GGA-PBEsol run on Mg₃Zn₅Te₈ (Pmm2, orthorhombic), silver on the zinc site (Ag_Zn) (site 3 of 3), 1 out of 10 (remark: doubtful) finished: net spin magnetization integrated over the cell = 0.321 μ_B, maximum local spin moment = 0.037 μ_B